Calculated properties

Task: estimate the r²SCAN result for MgHfNbC [P2/c] (2 + 2 superlattice).
Answer: Hf–neighbour distance averaged over the 3 closest atoms 2.256 angstrom and Nb–neighbour distance averaged over the 3 closest atoms 2.182 angstrom